With DFT (r2SCAN), we obtain for Ga5NbTi6 (Immm) an EFG V_zz (Nb) of 1.39 ×10²¹ V/m², an EFG asymmetry parameter η at the Nb site of 0.80, a magnitude of the Nb quadrupole coupling constant of 10.7 MHz and a max. NQR freq. (Nb) of 1.69 MHz.

Calculations on Ag8Al3Ga2 (C2/m) with DFT (r2SCAN) yield an occupation n_4d per Ag atom of 9.8, a band center ε_4d − E_F of occupied Ag states of -5.32 eV, an occupation n_4s per Ga atom of 1.3, a band center ε_4s − E_F of occupied Ga states of -6.89 eV, an occupation n_4p per Ga atom of 2.6 and a band center ε_4p − E_F of occupied Ga states of -3.46 eV.

Calculations on Hf5MgPd6 (Immm) with DFT (r2SCAN) yield an unscreened free-carrier plasma energy ħω_p of 3.72 eV, a smallest principal Drude plasma energy ħω_p of 2.78 eV, a position of the lowest plasmon resonance of 12.35 eV, a plasmonic quality factor −ε_1/ε_2 at 633 nm of 0.51, a solar absorptivity of the opaque material of 40 % and a visible light transmittance of a 10 nm film of 47 %.

Calculations on BaF8Sr2 (Immm) with DFT (r2SCAN) yield a total magnetic moment per atom of 0.18 μB per atom.

Calculations on Au2Ba3Ge2 (Immm) with DFT (r2SCAN) yield a calculated bandgap energy of 0.00 eV.

With DFT (r2SCAN), we obtain for CaCo2B2N (I4/mmm) a volume scaling exponent of the magnetic moment of 3.76 and a bulk modulus −V(∂P/∂V) of 173 GPa.

Calculations on PtTaV2 (Ama2) with DFT (r2SCAN) yield a C11 of 426 GPa, a C12 of 114 GPa, a C13 of 111 GPa, a C22 of 356 GPa, a C23 of 184 GPa and a C33 of 366 GPa.

With DFT (r2SCAN), we obtain for PdPt8Sr3 (R-3m) an unscreened free-carrier plasma energy ħω_p of 3.24 eV, a smallest principal Drude plasma energy ħω_p of 2.35 eV, a plasmonic quality factor −ε_1/ε_2 at 633 nm of 0.36, a solar absorptivity of the opaque material of 38 %, a visible light transmittance of a 10 nm film of 23 % and a spectral width of the hyperbolic regime of 0.00 eV.